1. triclinic Ga8SbBr8Cl7 [P1]: rev-vdW-DF2 ΔHf -0.82 eV per atom